Compound & Space group & Theory & Result \\
\hline
Cr$_{5}$Ga$_{3}$ & I4/mcm, No. 140 & PBEsol & density 7.70 g cm⁻³; density of states at the Fermi level 0.39 per eV per atom \\
Mn7O8(AsO4) & P-4m2 & r2SCAN & density 4.76 g cm⁻³; E$_{hull}$ (compound itself excluded from the hull) 168 meV/atom; cohesive energy of the solid 4.78 eV/atom; density of states at the Fermi level 0.25 per eV per atom \\